compound & symmetry & system & theory & result & expt. \\
\hline
Nd6UO12 & R-3 & - & r²SCAN & density 7.16 g/cm^3; decomposition energy ΔE$_{d}$ (compound minus competing phases) -43 meV atom⁻¹ & - \\
GeAs$_{2}$Te$_{4}$ & R$\bar{3}$m & spin-restricted & r²SCAN+rVV10 & density 6.22 g/cm^3; E$_{coh}$ 2.88 eV atom⁻¹ & GeAs2Te4 (trigonal, R-3m): density = 6.26 g/cm³ (X-ray density) \\